Simulation summary

a free-standing (101) film of 6 cation layers cut from rutile (P42/mnm) TiO2 (2×1 cell, with 1 H2O taken up on each face per 50 Å² cell) was studied in one-shot HSE06 on r²SCAN+rVV10 orbitals and geometries (remark: not checked against measurements; these methods wrongly put other TiO2 phases below rutile), where its energy above the bulk rutile polymorph (P42/mnm) plus free H2O at 0 K equals 178.7 meV per cation.